Computed values

With r²SCAN, we obtain for ScZr3Ru4 [R-3m] an Im ε_inter at ħω = 3 eV of 20 and an Im ε_inter at ħω = 5 eV of 13.
With r2SCAN+rVV10, we obtain for BiSbP [P-1] an Im ε_inter at ħω = 0.5 eV of 51, an Im ε_inter at ħω = 0.75 eV of 34, an Im ε_inter at ħω = 1 eV of 29, an Im ε_inter at ħω = 1.25 eV of 31, an Im ε_inter at ħω = 1.5 eV of 31 and an Im ε_inter at ħω = 2 eV of 28.
Calculations on Sc4PtAg2In [R-3m] with r²SCAN yield an Im ε_inter at ħω = 3 eV of 9.3 and an Im ε_inter at ħω = 5 eV of 8.2.
With r²SCAN, we obtain for MgNiAl5 [P4/mmm] an Im ε_inter at ħω = 0.5 eV of 47, an Im ε_inter at ħω = 0.75 eV of 63, an Im ε_inter at ħω = 1 eV of 57, an Im ε_inter at ħω = 1.25 eV of 58, an Im ε_inter at ħω = 1.5 eV of 43 and an Im ε_inter at ħω = 2 eV of 33.